Simulation summary

DFT (r2SCAN) gives a (10-11) slab of Mo3N2 (R-3c, no. 167) (d_slab = 6.2 Å) a surface energy of 2.12 J/m².
DFT (r2SCAN) predicts that a (11-20) slab of YHf2N3 (P-3m1, no. 164) (d_slab = 9.7 Å) has a surface energy of 2.66 J/m².
DFT (r2SCAN) gives the (001) surface of CoCu2 (P2/m) (6.2 Å film) a surface energy of 1.94 J/m².
As measured, Sn (I41/amd) has a mean surface energy of 0.685 J/m² (in Sn vapour, wire stretching). vdW-DF2 predicts that a (11-20) slab of hexagonal close-packed tin (d_slab = 10.1 Å) (remark: doubtful: it includes the strain energy of another functional's geometry) has a surface energy of 0.36 J/m².
HISS predicts that a (010) slab of ordered GeS0.4Se0.2Te0.4 (Cm, no. 8) (d_slab = 5.9 Å) (remark: doubtful: it includes the strain energy of another functional's geometry) has a surface energy of 0.26 J/m².
r2SCAN+SOC gives a (110) slab of Ta5Ru (P4/mmm, no. 123) (d_slab = 6.8 Å) (remark: doubtful: it includes the strain energy of another functional's geometry) a surface energy of 2.83 J/m².
PBEsol+D3(BJ) gives a (10-10) slab of tin arsenide (P6_3/mmc, no. 194) (d_slab = 3.4 Å) (remark: doubtful: it includes the strain energy of another functional's geometry) a surface energy of 0.96 J/m².
r2SCAN+SOC predicts that a (110) slab of K2MnH6 (Fm-3m, no. 225) (d_slab = 5.7 Å) (remark: doubtful: it includes the strain energy of another functional's geometry) has a surface energy of 0.22 J/m².